When dissociative electron attachment to gas-phase HfHF$_3$ yielding HfF$_3$⁻ + H is calculated with ωB97M-V//ωB97X-D3(BJ) (remark: not checked against measurements), the thermochemical threshold E$_{th}$(0 K) is 2.21 eV. We ran PBE0-D3(BJ) on the gas-phase reaction Cr(C2Me2)(CO)5 → Cr(CO)5 + butyne (C2Me2: 2-butyne, butyne: 2-butyne) and found that its d(Cr-C) to the leaving ligand in the reactant is 2.447 Å, its cumulative Wiberg-Mayer bond order of the leaving ligand to the remaining fragment is 0.34, its Bader charge of the leaving ligand in the reactant is 0.06 e and its D$_e$ to unrelaxed fragments is 138 kJ mol⁻¹. We ran r2SCAN+rVV10 on the reaction Hf* + F* + HNMe2(g) → Hf(NMe2)* + HF(g) at a top Hf atom (originally bonded to 5 F and 1 O) on F-covered amorphous HfO$_2$ (6.7 F atoms/nm²) (A = 1.19 nm² per surface cell) (remark: not checked against measurements; one patch of a glass that a learned potential made; the surface is metastable, as it has a lower form) and found that its reaction energy of ligand uptake is 0.78 eV. When a C atom (bonded to 3 H and C; C-C 1.51 Å) of intact adsorbed acetylacetone (enol) on bare Rh(111) (coverage 1.01 per nm²) is calculated with PBEsol ΔSCF on r2SCAN+rVV10 geometries (remark: not checked against measurements), the core-level C 1s binding-energy shift (relative to C bonded to 3 H and C in gaseous Hacac, 1.50 Å from its heavy neighbour, after adding the adsorbate-free surface's work function) is -1.38 eV. We ran HSE06 on r2SCAN geometries on heavily chlorine-doped In$_2$O$_3$ (Ia-3) with 4.17% oxygen-site substitution (1.9×10²¹ cm⁻³) (periodically repeated neutral dopants, lattice constants fixed at the undoped r2SCAN values, no SOC) (remark: this method missed its lab check) and found that its ΔE$_{BM}$ (pristine host, rigid-band model, equal electron density) is 1.735 eV, its rigid-band conductivity effective mass of the pure host at the same free-electron density is 0.440 m₀ and its bare plasma energy for the same number of electrons in the rigid bands of the undoped host is 2.45 eV. When substitutional F on the O site in amorphous In-Ga-O (In:Ga = 1:2) (O site originally coordinated by three Ga (1.90, 1.90, 1.97 Å) and one In (2.54 Å), E$_F$ at the CBM, referenced to ½F$_2$ and ½O$_2$) is calculated with DFT (r2SCAN) (remark: a learned potential made the glass; not checked against measurements; one site in one model; in a larger cell the conduction band may take its electrons; includes a lasting rearrangement of the glass), the E$_{form}$, charge state -1 is 2.02 eV. We ran hybrid DFT (HSE06) on an O vacancy defect in rutile TiO$_2$ (charge +1, spin 1/2, about Cs symmetry, nucleus: Ti with 6 O at 1.91 to 1.99 Å, 3.51 Å from the atom with the most spin) (remark: hardly checked against measurements for such a metal; the defect's images may have set the spin's place; much of the isotropic part may be the PAW potential's error; its structure isn't quite that of the measured centre; the orbital term is left out, and may be large) and found that its isotropic hyperfine parameter a for ⁴⁷Ti is -3.24 MHz. We ran r2SCAN+rVV10 on the reaction P=O + HF → P(F)-OH of one molecule with one P=O bond in phosphorus-doped oxide (PSG) with 1 P per 8 Si (Si$_{32}$P$_4$O$_{74}$ cell) (at one 1.46 Å bond picked as typical, with the attacked P bonded to 4 O, and the double bond's O to 1 P) (remark: barely checked against measurements; the glass is a bond-switching model; probably about 0.2 eV too low, to judge by coupled cluster on molecules) and found that its E$_{TS}$ (vs. free gas + empty glass) is 0.51 eV and its E$_{TS}$ − E(lowest state of the molecule beside the bond) is 1.15 eV. We ran rev-vdW-DF2 on CH$_3$NC(CH$_3$)NCH$_2$/Ru(0001) and found that its minimum adsorbate–surface C–Ru distance is 2.15 Å, its minimum adsorbate–surface N–Ru distance is 2.11 Å, its length of the longest C-N bond within the adsorbed species is 1.46 Å and its internal C-C bond length of the adsorbate is 1.50 Å. When a substitutional C impurity at the O site next to a substitutional C impurity at the Si site in alpha-quartz SiO$_2$ (charge 0, C1 symmetry, local vibrational mode: the 3rd highest of 3, in a phonon gap) is calculated with RPBE at r2SCAN's lattice (remark: its lab check passed, but had no case like this), the mode frequency (harmonic) is 899 cm-1. We ran ωB97M-V/SMD//B3LYP-D4 on the fifth transition state in the aqueous cleavage of the Si-O bond of SiF3-OB(OH)3⁻ (a cluster model of borosilicate glass) by water (helped by H3PO4) (3 further explicit waters, etchant at 1 mol/L, associative path; at this point: Si-O breaks) and found that its Si-O Wiberg bond order (bond to the leaving group) is 0.05, its central Si atomic charge (IAO) is 2.02 e and its partial charge on the leaving oxygen from intrinsic atomic orbital analysis is -0.79 e. We ran r2SCAN+rVV10 on a shorted metal-ferroelectric-metal structure of Pca2_1 Hf$_{0.5}$Zr$_{0.5}$O$_2$(001) with Mo(110) as top and bottom electrodes (8 cation planes thick, ordered alloy, at -2% biaxial strain, bcc Mo strained to fit the film, abrupt single-domain model, polarization counted from cubic fluorite, at the interface that the polarization points away from) (remark: not checked against measurements) and found that its areal density of O(film)–Mo(electrode) contacts is 19.7 per nm², its shortest distance from a film oxygen atom to an electrode molybdenum atom is 2.05 Å, its interatomic distance averaged over O(film)···Mo(electrode) contacts is 2.18 Å, its areal density of Hf(film)–Mo(electrode) contacts is 13.1 per nm², its shortest distance from a film hafnium atom to an electrode molybdenum atom is 2.85 Å and its interatomic distance averaged over Hf(film)···Mo(electrode) contacts is 3.40 Å. When lone Zr adatom on a suspended 1H-MoS$_2$ sheet, one layer thick, where the three S columns around one ring are vacant is calculated with r2SCAN+rVV10 (remark: not checked against measurements; assumes that the spin changes freely; leaving the opening costs more), the permeation barrier across the sheet, referenced to the landing site is 2.51 eV. When Ta5GeB2 (I4/mcm) (r2SCAN structure) is calculated with LAK, the ρ₀λ product along a (constant mean free path approximation) is 18.3 ×10⁻¹⁶ Ω m², the ρλ along the c axis at constant λ is 21.1 ×10⁻¹⁶ Ω m² and the ratio λ/⟨σ⟩ of mean free path to direction-averaged conductivity (constant λ) is 19.1 ×10⁻¹⁶ Ω m². When the gas-phase reaction Bi(OiPr)3 → Bi(OiPr)2 + OiPr is calculated with a collision-limit estimate on PBE0-D3(BJ) (remark: not checked against measurements), the upper limit of log10 k∞ (k∞ in s⁻¹) at 200 °C is -8.7, the upper limit of log10 k∞ (k∞ in s⁻¹) at 300 °C is -3.5 and the upper limit of log10 k∞ (k∞ in s⁻¹) at 400 °C is 0.1. When interstitial Ru in B-Nb2O5 (C2/c) is calculated with r2SCAN with HSE06 band edges (remark: a lower state may be missing; an unsure finite-size correction; a charge may not be stable), the zero-phonon transition energy for electron capture by the q = +4 defect is 2.12 eV, the Franck-Condon shift d$_{FC}$ for capture of an electron by a center of charge +4 is 0.70 eV, the average phonon energy for electron capture in charge state +4 is 69 meV, the HR factor S, lower limit (e⁻ capture, charge state +4) is 10.1, the classical CC-diagram barrier to nonradiative electron trapping by a defect of charge +4 is 0.72 eV and the photoluminescence linewidth at 300 K for recombination of a conduction-band electron with the defect in charge state +4 is 0.56 eV. When the gas-phase reaction HfCl3(NEtMe) → HfCl2(NEtMe) + Cl is calculated with r2SCAN-D4//PBE0-D3(BJ) (remark: not checked against measurements), the bond dissociation enthalpy at 298 K is 512.8 kJ mol⁻¹. We ran r2SCAN+rVV10 on Ti-doped polar orthorhombic Hf$_{0.5}$Zr$_{0.5}$O$_2$ (Pca2₁) with Ti on 6.25% of cation sites (lattice-matched to the polar phase's (001) plane under +1% biaxial strain, own minimum-energy orientation, cation disorder from a single Hf$_{15}$Zr$_{15}$Ti$_2$O$_{64}$ SQS) and found that its V per cation is 33.55 Å^3 and its average in-plane normal stress, (σ$_1$ + σ$_2$)/2, tension positive is 2.3 GPa. We ran harmonic transition-state theory on rev-vdW-DF2 on *AlH(CH3)2 + *RuCl4 → *AlH(CH3)2Cl + *RuCl3 on Al-terminated RuAl(100) (remark: this method missed its lab check on barriers) and found that its log10 of the forward rate constant in s⁻¹ at 200 °C, per site at unit coverages is 6.9, its log10 of the forward rate constant in s⁻¹ at 300 °C, per site at unit coverages is 7.9 and its log10 of the forward rate constant in s⁻¹ at 400 °C, per site at unit coverages is 8.6. When a substitutional Mg impurity at the Si site next to a C vacancy defect in 4H-SiC (4H polytype, charge -1, spin 1/2, on the hexagonal site of C and the quasi-cubic site of Si, about Cs symmetry, nucleus: Si with 3 C at 1.88 Å, with the most spin) is calculated with DD-PBE0 on HSE06 geometries (remark: the isotropic part lacks core polarization), the ²⁹Si isotropic hyperfine coupling constant is -326 MHz and the b(²⁹Si) (A∥ = a + 2b) is -48.5 MHz. We ran r2SCAN+rVV10//rev-vdW-DF2 on CCHCHCC(ads) → CHCHCC(ads) + C(ads) on Mo(111) (remark: not checked against measurements) and found that its reaction energy at infinite separation of the adsorbed species is 0.02 eV. We ran optB88-vdW//rev-vdW-DF2 on CH$_3$N(CH$_2$)CH$_3$/Cu(111) (remark: the same calculation in rev-vdW-DF2 missed its lab check) and found that its formation energy referenced to gas-phase CH$_4$, NH$_3$ and H$_2$ is 2.66 eV. We ran RPBE//rev-vdW-DF2 on cleavage of hydrogen from surface-bound SiH$_2$N(CH$_3$)$_2$, with SiHN(CH$_3$)$_2$ and H both staying adsorbed, on NiSi$_2$(111) terminated by silicon and found that its activation barrier relative to the adsorbed reactant is 0.63 eV. When CoP$_3$ (Im$\bar{3}$, #204) is calculated with RPBE//rev-vdW-DF2 (remark: not checked against measurements), the E$_{form}$ (from solid Co and black phosphorus) is -0.5 eV/atom.